formula	symmetry	case	functional	remark	result
Ag₂BeSiSe₄	I-4	silicon-on-selenium antisite, at the chemical potential limit most favorable to the defect	r²SCAN with HSE06 band edges	further charges may be stable	defect formation energy at mid-gap 2.92 eV
zircon-type ZrSiO₄	-	interstitial magnesium diffusion, charge state +2	HSE06	-	Em along [0 0 1] 0.31 eV